First-principles data

The (B_{Si} + Sc_{Si}) complex in 4H-SiC (4H structure, charge state 0, defect point group C1) was studied in RPBE at r2SCAN's lattice, where its mean distance from B to 2 C neighbours (for the defect's B) equals 1.640 Å.